Simulation summary

## CuTaF6 (space group P312)
DFT (r2SCAN) results
calculated E_gap: 1.30 eV

## NaInO2 (space group I41/amd, tetragonal)
DFT (r2SCAN) results
formation energy with respect to competing phases: 58 meV per atom

## Li4B3N3Te2 (space group P321, trigonal)
HSE06 with spin-orbit coupling results
Eg (HSE06+SOC): 3.10 eV
VB-edge spin splitting Δv from HSE06: 41 meV
HSE06 valence-band-edge Rashba constant: 0.22 eV Å
proportion of spin along one axis at the top of the valence band (HSE06 functional): 100 %
overall single-axis fraction of the VBM spin texture (HSE06): 100 %
HSE06 spin splitting at the conduction band minimum: 1 meV

## Ti3Rh9Pt6H2 (space group C222, orthorhombic)
DFT (r2SCAN) results
net magnetization: 0.00 μB per atom